First-principles data

## cubic MgO (magnesium oxide) (Fm-3m, no. 225), Rh atom occupying a Mg lattice site, charge -1, spin 1, about Oh symmetry, nucleus: Mg with 6 O at 1.97 to 2.12 Å, 4.25 Å from the atom with the most spin, mean of 6 alike
HSE06 results
quadrupole coupling eQVzz/h of ²⁵Mg: -6.96 MHz
field-gradient asymmetry η: 0.00
net spin on the atom (in its Voronoi cell): 0.006 electrons
net s spin on the atom (in its PAW sphere): 0.002 electrons
net p spin on the atom (in its PAW sphere): 0.002 electrons
net d spin on the atom (in its PAW sphere): 0.001 electrons